Simulation summary

Q: What does DFT (PBE) give for TiFeP [Pnma]?
A: The D_calc is 6.08 g/cm³, the ΔE vs. competing phases is -103 meV/atom, the cohesive energy is 5.64 eV atom⁻¹ and the N(E_F) is 0.91 per eV per atom.

Q: What does vdW-DF-cx give for hexagonal SnF [P6/mmm, no. 191]?
A: The heat of formation is -1.52 eV atom⁻¹.